With vdW-DF2, we obtain for a slab model of the (110) surface of W6Ag (slab thickness ca. 8 Å, Miller indices {521} in the underlying cubic lattice, Ta substitution at the outermost W positions) a density of states within about 0.2 eV of the Fermi level of 0.909 states/eV per atom.
Calculations on a Mn5Fe2Ni3(110) slab (P4/mmm) (8.1 Å thick) with DFT-r2SCAN yield a density of states within about 0.2 eV of the Fermi level of 0.388 states/eV per atom, a spin polarisation near the Fermi level of -18.63 % and a largest spin moment on one atom of 3.889 μB.
With r2SCAN+rVV10+SOC, we obtain for a Hf6CN5(010) slab (Cmmm) (6.8 Å thick) (remark: doubtful) a density of states within about 0.2 eV of the Fermi level of 0.215 states/eV per atom.
Calculations on Hf2WSi2 (P4/mbm) with MS-PBEl yield a density of states within about 0.2 eV of the Fermi level of 0.285 states/eV per atom.
Calculations on RuFeIr3 (C2/m) with DFT (LDA) yield a density of states within about 0.2 eV of the Fermi level of 1.008 states/eV per atom, a spin polarisation near the Fermi level of 10.88 % and a largest spin moment on one atom of 2.021 μB.
Calculations on an Au3Sb2(010) slab (Ibam) (5.7 Å thick) with DFT-HSE06 yield a density of states within about 0.2 eV of the Fermi level of 0.484 states/eV per atom.
With r2SCAN+D3(BJ), we obtain for VSiTe (P4/nmm) a density of states within about 0.2 eV of the Fermi level of 0.589 states/eV per atom.
With DFT-HSE06, we obtain for TiIrZn2 (F-43m) a density of states within about 0.2 eV of the Fermi level of 0.587 states/eV per atom and a mean Fermi velocity of 4.267 10⁵ m/s.
Calculations on the (110) surface of RhPt5Pd4 (P4/mmm) (7.8 Å film) with DFT-PBEsol yield a density of states within about 0.2 eV of the Fermi level of 1.802 states/eV per atom.
With DFT-r2SCAN, we obtain for the (11-20) surface of Co4PtNi3 (R3m) (3.8 Å film) (remark: doubtful) a density of states within about 0.2 eV of the Fermi level of 0.817 states/eV per atom and a spin polarisation near the Fermi level of -64.99 %.
Calculations on a MoPt2(110) slab (Immm) (6.8 Å thick) with DFT-r2SCAN yield a density of states within about 0.2 eV of the Fermi level of 0.779 states/eV per atom.
With DFT (LDA), we obtain for an atomically thin sheet of NiTeS (P3m1) (4 layers thick) a density of states within about 0.2 eV of the Fermi level of 0.478 states/eV per atom.
With DFT-PBEsol, we obtain for a Zr2Zn3(100) slab (P4/mbm) (12.9 Å thick) a density of states within about 0.2 eV of the Fermi level of 0.650 states/eV per atom.
With SG4, we obtain for a Ti8Ta6Al(0001) slab (R-3) (11.2 Å thick) a density of states within about 0.2 eV of the Fermi level of 1.474 states/eV per atom.
Calculations on Hf3NbC2Si2 (P3m1) with r2SCAN+rVV10 yield a density of states within about 0.2 eV of the Fermi level of 0.445 states/eV per atom.
With r2SCAN+D3(BJ)-ATM, we obtain for a Zr2O(010) slab (Pnnm) (8.5 Å thick) a density of states within about 0.2 eV of the Fermi level of 1.116 states/eV per atom.
Calculations on YNiSiN (P4/nmm) with DFT (LDA) yield a density of states within about 0.2 eV of the Fermi level of 0.383 states/eV per atom.
With DFT-PBEsol, we obtain for a Pd3Te4(10-11) slab (R-3m) (10.5 Å thick) a density of states within about 0.2 eV of the Fermi level of 0.687 states/eV per atom.
With DFT-HSE06, we obtain for a MoRhPt(110) slab (I4mm) (7.7 Å thick) a density of states within about 0.2 eV of the Fermi level of 0.691 states/eV per atom.
Calculations on a BaCuSi(11-20) slab (P-6m2) (12.3 Å thick) with DFT-HSE06 yield a density of states within about 0.2 eV of the Fermi level of 0.583 states/eV per atom.
With DFT (LDA), we obtain for a Pt4Pd3(100) slab (Immm) (4.1 Å thick) a density of states within about 0.2 eV of the Fermi level of 2.650 states/eV per atom.
With DFT (LDA), we obtain for Y3RuNi2 (P4/mmm) a density of states within about 0.2 eV of the Fermi level of 0.511 states/eV per atom.
Calculations on TiWN (I4_1md) with DFT-HSE06 yield a density of states within about 0.2 eV of the Fermi level of 0.388 states/eV per atom.
Calculations on an InGeTe2(11-20) slab (R-3m) (6.4 Å thick) with DFT (LDA) yield a density of states within about 0.2 eV of the Fermi level of 0.378 states/eV per atom.
With DFT-HSE06, we obtain for a Sr2BiF2(101) slab (I4/mmm) (11.6 Å thick) (remark: doubtful) a density of states within about 0.2 eV of the Fermi level of 0.109 states/eV per atom.
With DFT-r2SCAN, we obtain for a Pd3PtGe2(001) slab (C2/c) (7.6 Å thick) a density of states within about 0.2 eV of the Fermi level of 0.365 states/eV per atom.
Calculations on PdIrTe3 (Cmc2_1) with DFT-HSE06 yield a density of states within about 0.2 eV of the Fermi level of 0.440 states/eV per atom.
Calculations on a Sr2YCu3O6(101) slab (P4/mmm) (3.6 Å thick) with DFT-HSE06 yield a density of states within about 0.2 eV of the Fermi level of 0.484 states/eV per atom.
With DFT-PBEsol, we obtain for a slab model of the (11-20) surface of YAu2In (ca. 9 Å thick, in the ordered crystal's own setting) a density of states within about 0.2 eV of the Fermi level of 0.650 states/eV per atom.
Calculations on an atomically thin sheet of W2ReS5Se (Cm) (2 layers thick) with r2SCAN+D3(BJ) yield a density of states within about 0.2 eV of the Fermi level of 0.407 states/eV per atom.
With HISS, we obtain for a Mg4Rh3Cu(100) slab (I4/mmm) (4.4 Å thick) a density of states within about 0.2 eV of the Fermi level of 0.306 states/eV per atom.
Calculations on a Hf5N4(10-11) slab (R-3m) (11.0 Å thick) with DFT-PBEsol (remark: doubtful: the cells may differ in a second way, such as a distortion that only some of them made, so their differences needn't come from the stated change) yield a density of states within about 0.2 eV of the Fermi level of 0.476 states/eV per atom.